First-principles data

Pb2OsO6 (Fm-3m, No. 225) / DFT-r2SCAN / shear modulus: 13 GPa / Young's modulus: 37 GPa
Sn5(PO4)6 (R3, No. 146) / DFT-r2SCAN / shear modulus: 49 GPa / Young's modulus: 117 GPa
BaSiSe3 (Pnma) / DFT-r2SCAN / shear modulus: 21 GPa / Young's modulus: 52 GPa
Ta3Au (P4/nmm) / DFT-r2SCAN / shear modulus: 70 GPa / Young's modulus: 189 GPa